Simulation summary

Crystal  Space group  System  Method  Magnetic moment [μB/atom]
nickel phosphorus trisulfide  C2/m  +0.5% equibiaxial strain in (001)  SCAN  0.00